{"compound": "InCu", "space_group": "P63/mmc", "system": "point defect B(i)^{0}, 24-atom simulation cell", "method": "DFT-PBEsol", "remark": "doubtful", "DOS near EF (about ±0.4 eV) [states/eV per atom]": 0.339}
{"compound": "Pt3W", "space_group": "Pmmn", "system": "point defect W(Pt)^{0} (site 2 of 2), 32-atom simulation cell", "method": "HISS", "DOS near EF (about ±0.4 eV) [states/eV per atom]": 0.416}
{"compound": "TaHfVC3", "space_group": "P3m1", "method": "DFT-PBEsol", "DOS near EF (about ±0.4 eV) [states/eV per atom]": 0.366}
{"compound": "SnZnFeO4", "space_group": "Imma", "system": "point defect Fe(Sn)^{0}, 28-atom simulation cell", "method": "r²SCAN+rVV10", "DOS near EF (about ±0.4 eV) [states/eV per atom]": 0.185, "spin polarization P close to the Fermi level [%]": -96.47, "net magnetic moment of the simulation cell (spin only) [μB]": 22.02, "max. atomic spin moment ms [μB]": 3.779}
{"compound": "Mg2BaSi2", "space_group": "I4/mmm", "system": "point defect Al(Mg), 1-in-10 replacement", "method": "r²SCAN+SOC", "DOS near EF (about ±0.4 eV) [states/eV per atom]": 0.294}
{"compound": "Pd3Pt2", "space_group": "I4/mmm", "system": "point defect V(Pt)^{0}, 25-atom simulation cell", "method": "DFT-r2SCAN", "DOS near EF (about ±0.4 eV) [states/eV per atom]": 1.567}
{"compound": "Co6VGe", "space_group": "P4/mmm", "system": "point defect Co(V)^{0}, 32-atom simulation cell", "method": "DFT-r2SCAN", "remark": "doubtful", "DOS near EF (about ±0.4 eV) [states/eV per atom]": 0.829, "spin polarization P close to the Fermi level [%]": -51.11, "net magnetic moment of the simulation cell (spin only) [μB]": 36.37, "max. atomic spin moment ms [μB]": 1.972}
{"compound": "Ti3PtO", "space_group": "I4/mcm", "method": "optB88-vdW", "DOS near EF (about ±0.4 eV) [states/eV per atom]": 0.992}